Calculations on Zn4S3Te (space group R3m) with r2SCAN meta-GGA yield a V/N of 21.7 Å^3/atom.

With r2SCAN meta-GGA, we obtain for orthorhombic KNi$_{2}$Sb$_{2}$P$_{2}$ (space group Immm, orthorhombic) a V/N of 22.3 Å^3/atom.

Calculations on rhombohedral V$_{2}$Mo$_{3}$ (space group R-3m, rhombohedral) with r2SCAN meta-GGA yield a cell parameter a of 4.346 angstrom, a c of 13.46 angstrom, a density ρ of 8.820 g cm⁻³, a mean nearest-neighbour distance of 2.656 angstrom and a smallest interatomic separation of 2.654 angstrom.

Calculations on a neutral tellurium antisite on the yttrium site in tetragonal YTe$_{2}$ (space group P4/nmm, tetragonal) (24-atom cell) with DFT (PBEsol) (remark: doubtful: the cell's symmetry or starting geometry may have kept it from a lower structure) yield a N(E) within ~0.4 eV of E$_{F}$ of 0.318 states/eV per atom.

Calculations on Ga3Al2N2P3 (space group Cm) with HSE06 hybrid DFT yield a cell parameter a of 11.95 angstrom, a b of 3.559 angstrom, a c of 8.741 angstrom, a density ρ of 3.977 g cm⁻³, a mean nearest-neighbour distance of 2.067 angstrom and a ∠(a, c) of the conventional cell of 120.4 °.

With r2SCAN+D3(BJ)+SOC, we obtain for the (11-20) surface of LiLuSTe (space group P3m1) (6.1 Å film) an electron affinity χ of 3.10 eV.

Calculations on a (101)-oriented tetragonal Zr$_{5}$MnSb$_{2}$ surface (space group I4/mcm, tetragonal) (12.2 Å film) with DFT (PBEsol) yield a total magnetic moment per atom of 0.09 μB/atom.

With rVV10, we obtain for trigonal Ga$_{5}$Al$_{3}$Se$_{7}$S (space group P3m1, trigonal) a heat of formation of -0.64 eV/atom.